Q: What does HSE06, as a correction to r²SCAN give for the Cs2 F24 K6 Rb6 Si4 Te3(0001) surface (R-3m) (remark: about 0.8 eV more on a face of like energy)?
A: The E_vac − EC (HSE06) is -0.12 eV and the HSE06 E_vac − E_VBM at the most stable surface is 2.94 eV.

Task: estimate the HSE06, as a correction to r²SCAN result for the S3 Sr2 Zn1(001) surface (Pnma) (remark: from the mean of two faces 1.2 eV apart; about 0.6 eV less on a face of like energy).
Answer: E_vac − EC (HSE06) 2.21 eV and HSE06 E_vac − E_VBM at the most stable surface 5.59 eV

Q: What does HSE06, as a correction to r²SCAN give for the ordered ZnSe0.5S0.5(100) surface (P-4m2)?
A: The E_vac − EC (HSE06) is 3.77 eV and the HSE06 E_vac − E_VBM at the most stable surface is 6.46 eV.

Task: estimate the HSE06, as a correction to r²SCAN result for the strontium orthovanadate(10-11) surface (R-3m) (remark: about 1.9 eV more on a face of like energy; the crystal distorts in a learned potential).
Answer: E_vac − EC (HSE06) 0.70 eV and ionization energy (HSE06) 5.98 eV

Task: estimate the HSE06, as a correction to r²SCAN result for the O5 Sc2 Ti1(1-30) surface (P1) (remark: a learned potential puts a cut that couldn't be used 0.10 J/m² lower).
Answer: E_vac − EC (HSE06) 2.13 eV and ionization energy (HSE06) 7.17 eV

Q: What does HSE06, as a correction to r²SCAN give for the (001) surface of RbLiO (P21/m)?
A: The E_vac − EC (HSE06) is -0.68 eV and the HSE06 E_vac − E_VBM at the most stable surface is 2.47 eV.

Q: What does HSE06, as a correction to r²SCAN give for the Cs2 Li2 S1 Se1(001) surface (P2_1/m) (remark: about 0.4 eV more on a face of like energy)?
A: The E_vac − EC (HSE06) is 0.09 eV and the HSE06 E_vac − E_VBM at the most stable surface is 3.49 eV.